{"compound": "interstitial H near the interface of Al2O3 on As-terminated GaAs(001)", "system": "3.5 Å into the amorphous Al2O3 from interface 2, the lower As-terminated (001) face of GaAs against Al2O3, bonded to 1 O at charge +1, bonded to 1 Al at charge -1", "method": "HISS", "remark": "one site in one model; one charge is only metastable; the same calculation in HSE06 missed its lab check", "Et − Ev (+1/-1), GaAs [eV]": -0.10}
{"compound": "O-vacancy defect near the interface between HfO2 and GaAs(110)", "system": "2.0 Å deep in a-HfO2 from interface 1 (top (110) surface of GaAs), 3-fold Hf-coordinated site", "method": "HSE", "remark": "one site in one model; a metastable level; this method missed its lab check", "Et − Ev (-1/-2), GaAs [eV]": 0.82, "Ec − E(-1/-2), GaAs [eV]": 0.42, "Et − Ev (-1/-2), a-HfO2 [eV]": 4.29, "separation between the amorphous HfO2 conduction-band edge and the -1/-2 trap level, EC − Et [eV]": 1.27}
{"compound": "V_As near the In0.5Ga0.5P/GaAs(001) interface, with the In0.5Ga0.5P pseudomorphic", "system": "4.9 Å from the interface 1 plane, in GaAs, coordinated to 4 Ga", "method": "HSE", "remark": "one site in one model; this method missed its lab check", "Et − Ev (+1/-1), GaAs [eV]": 0.70, "Ec − E(+1/-1), GaAs [eV]": 0.55, "Et − Ev (+1/-1), In0.5Ga0.5P [eV]": 1.06, "Ec − E(+1/-1), In0.5Ga0.5P [eV]": 0.70}